Calculated properties

Crystal & Symmetry & Case & Method & Result \\
\hline
D022 NbAl3 & I4/mmm & Na substituting for Al (site 2 of 2), 6.67% Na & DFT-LDA & electronic density of states near the Fermi level (within about 0.4 eV) 0.361 states/eV per atom \\
Ca3CoIn3Sn2 & P-62m & neutral Ca vacancy, 27-atom cell & DFT-LDA & electronic density of states near the Fermi level (within about 0.4 eV) 0.589 states/eV per atom \\
CuTi$_6$TeSe & #174 & - & DFT-LDA & electronic density of states near the Fermi level (within about 0.4 eV) 0.898 states/eV per atom \\
Al$_2$ScLa & #225 & neutral scandium-on-aluminum antisite, 32-atom cell & HSE06 hybrid DFT & electronic density of states near the Fermi level (within about 0.4 eV) 0.430 states/eV per atom \\
FeVMg$_6$O$_8$ & #123 & neutral vacancy on the magnesium sublattice (site 1 of 3), 32-atom cell & DFT-LDA & electronic density of states near the Fermi level (within about 0.4 eV) 0.326 states/eV per atom; electron spin polarization in an energy window around E$_F$ 12.02 %; total spin magnetic moment of the cell 12.39 μB; largest atomic spin magnetic moment 3.484 μB \\
Fe$_2$NbZrAs$_2$ & #31 & - & SCAN & electronic density of states near the Fermi level (within about 0.4 eV) 0.645 states/eV per atom \\
CuRh$_5$Sc$_2$B$_2$ & #127 & gallium at the boron position, 1 in 8 & HSE06 hybrid DFT & electronic density of states near the Fermi level (within about 0.4 eV) 0.355 states/eV per atom \\
In$_2$ZnBa$_4$ & #139 & gallium at the indium position, 1 in 8 & r2SCAN+SOC & electronic density of states near the Fermi level (within about 0.4 eV) 0.881 states/eV per atom \\
Al$_{15}$Ga$_{12}$Sr$_4$Si & #44 & - & HSE06 hybrid DFT & electronic density of states near the Fermi level (within about 0.4 eV) 0.226 states/eV per atom \\
Nb$_2$Ti$_5$HfN$_8$ & #139 & iron at the titanium position (site 1 of 2), 20% Fe & DFT (PBEsol) & electronic density of states near the Fermi level (within about 0.4 eV) 0.433 states/eV per atom; electron spin polarization in an energy window around E$_F$ -1.63 %; total spin magnetic moment of the cell 2.78 μB; largest atomic spin magnetic moment 2.596 μB \\
CaZn3Ga & I4mm & Li substituting for Ga, 1 in 5 & r2SCAN meta-GGA & electronic density of states near the Fermi level (within about 0.4 eV) 0.406 states/eV per atom \\
Ta2Nb5 & C2/m & neutral Nb-on-Ta antisite, 28-atom cell & DFT (PBEsol) & electronic density of states near the Fermi level (within about 0.4 eV) 1.353 states/eV per atom \\